First-principles data

[HSE06 hybrid DFT] orthorhombic Pb4CdTe3S2 (Imm2, orthorhombic): mean atomic volume = 30.2 Å3/atom